We ran HSE06 on r²SCAN geometries on an O atom (bonded to 3 In and 1 Zn; 3.27 Å from the defect) at an O vacancy (charge +2; the missing O was bonded to 4 In; nearest metals In at 2.3 Å, In at 2.3 Å, In at 2.6 Å, In at 2.6 Å and In at 3.3 Å) in a-InGaZnO (In:Ga:Zn = 4:2:3) (remark: such values missed their lab check; a learned potential made the glass) and found that its C_Q (e²qQ/h) of ¹⁷O is -2.90 MHz. We ran r²SCAN with semicore states on an O atom (bonded to 4 In at 2.07 to 2.47 Å) in amorphous In$_{2}$O$_{3}$ (pristine, quenched model 1) (remark: such values missed their lab check; a learned potential made the glass) and found that its C_Q (e²qQ/h) of ¹⁷O is 5.55 MHz. When an O atom (bonded to 1 In and 3 Zn at 1.93 to 2.14 Å) in a-InGaZnO (In:Ga:Zn = 1:3:6) (pristine, quenched model 3) is calculated with DFT (r2SCAN) (remark: such values missed their lab check; a learned potential made the glass), the C_Q (e²qQ/h) of ¹⁷O is -2.09 MHz and the asymmetry η$_{Q}$ of the quadrupole coupling tensor is 0.75. When an O atom (bonded to 2 In and 2 Zn at 2.06 to 2.17 Å) in a-InGaZnO (In:Ga:Zn = 3:1:1) (pristine, quenched model 4) is calculated with HSE06 on r²SCAN geometries (remark: such values missed their lab check; a learned potential made the glass), the C_Q (e²qQ/h) of ¹⁷O is 3.62 MHz. When an O atom (bonded to 1 In, 2 Ga and 1 Zn; 2.80 Å from the defect) at an O vacancy holding one H (charge -1; as H on metal; the missing O was bonded to 2 In, 1 Ga and 1 Zn; nearest metals Ga at 2.1 Å, In at 2.1 Å, Zn at 2.4 Å, In at 2.5 Å and In at 3.6 Å) in amorphous In-Ga-Zn oxide (In:Ga:Zn = 3:2:1) is calculated with LAK on r²SCAN geometries (remark: such values missed their lab check; a learned potential made the glass; metals trap two of the electrons, and in HSE06 such forms are almost never as stable as charge +1; includes a lasting rearrangement of the glass), the C_Q (e²qQ/h) of ¹⁷O is 3.19 MHz. We ran LAK on r²SCAN geometries on an O atom (bonded to 2 In and 1 Zn; 3.42 Å from the defect) at an O vacancy (charge 0; the missing O was bonded to 1 In, 2 Ga and 1 Zn; nearest metals In at 1.7 Å, Ga at 2.0 Å, Zn at 2.1 Å, Ga at 2.2 Å and In at 3.7 Å) in amorphous In-Ga-Zn oxide (In:Ga:Zn = 3:1:2) (remark: such values missed their lab check; a learned potential made the glass; it may ionize in a larger cell) and found that its C_Q (e²qQ/h) of ¹⁷O is 4.73 MHz. We ran HSE06 on r²SCAN geometries on an O atom (bonded to 2 In and 2 Zn; 3.89 Å from the defect) at interstitial H (charge +1; as a hydroxyl; nearest metals In at 2.6 Å, Zn at 2.6 Å, Ga at 2.7 Å, In at 2.8 Å and Zn at 2.8 Å) in amorphous InGaZnO4 of low density (5.24 g/cm³) (remark: such values missed their lab check; a learned potential made the glass) and found that its C_Q (e²qQ/h) of ¹⁷O is -1.77 MHz. When an O atom (bonded to 1 In and 2 Ga at 1.88 to 2.19 Å) in a-InGaZnO (In:Ga:Zn = 2:2:1) (pristine, quenched model 6) is calculated with HSE06 on r²SCAN geometries (remark: such values missed their lab check; a learned potential made the glass), the C_Q (e²qQ/h) of ¹⁷O is 3.67 MHz. When an O atom (bonded to 3 In and 1 Ga; 3.35 Å from the defect) at interstitial H (charge +1; as a hydroxyl; nearest metals Ga at 2.4 Å, In at 2.7 Å, Ga at 3.0 Å, Ga at 3.0 Å and In at 3.1 Å) in amorphous indium-gallium oxide (1:1 In:Ga) is calculated with LAK on r²SCAN geometries (remark: such values missed their lab check; a learned potential made the glass), the C_Q (e²qQ/h) of ¹⁷O is -2.60 MHz. We ran HSE06 on r²SCAN geometries on an O atom (bonded to 3 Ga at 1.83 to 2.00 Å) in amorphous gallium-zinc oxide (5:1 Ga:Zn) (pristine, quenched model 1) (remark: such values missed their lab check; a learned potential made the glass) and found that its C_Q (e²qQ/h) of ¹⁷O is 3.84 MHz. When an O atom (bonded to 2 In, 1 Ga and 1 Zn at 1.92 to 2.21 Å) in a-InGaZnO (In:Ga:Zn = 5:1:3) (pristine, quenched model 4) is calculated with r²SCAN with semicore states (remark: such values missed their lab check; a learned potential made the glass), the C_Q (e²qQ/h) of ¹⁷O is 1.55 MHz. When an O atom (bonded to 2 Ga and 2 Zn; to 1 Ga and 2 Zn without the defect; 2.84 Å from the defect) at interstitial H (charge -1; as H on metal; nearest metals Ga at 1.5 Å, Zn at 2.2 Å, Zn at 2.3 Å, Zn at 2.9 Å and Zn at 3.4 Å) in amorphous gallium-zinc oxide (1:2 Ga:Zn) is calculated with LAK on r²SCAN geometries (remark: such values missed their lab check; a learned potential made the glass; usually not the lowest form at this charge), the C_Q (e²qQ/h) of ¹⁷O is 2.86 MHz.